DFT results

[GW (G0W0@HSE06)] InMnVF₆ in P312, -3.6% strain applied along the [112̄0] axis: calculated band gap E_g = 5.8 eV
[DFT-PBEsol] PdGa₄ in Ccce: atomic volume = 17 Å3/atom